[HSE03] YScSi2O7 [C2], +3.6% biaxial strain in the (001) plane: computed lowest direct bandgap = 6.057 eV
[GW (G0W0 from PBE)] TaAlO4 [I-4m2, No. 119], (001) in-plane biaxial strain of -1%: computed E_gap = 3.98 eV
[DFT-LDA] Ta5C2N3 [R-3m, No. 166], at p = 8 GPa: volume per atom = 10.3 Å³/atom
[r²SCAN] V2NbLiO8 [Pmmn, No. 59]: maximum local spin moment = 0.000 Bohr magnetons